Simulation summary

compound & case & functional & remark & on-site force constant of Li (softest direction) [eV/Å²] & on-site force constant of Li (intermediate direction) [eV/Å²] & on-site force constant of Li (stiffest direction) [eV/Å²] \\
\hline
wurtzite GaN & Li-on-Ga substitution (Li$_{Ga}$), neutral, 2 unpaired electrons & HSE06 & from a small supercell, whose images affect the defect strongly; rough, as its distortion may be an artifact of one k-point & 2.4 & 4.2 & 6.8 \\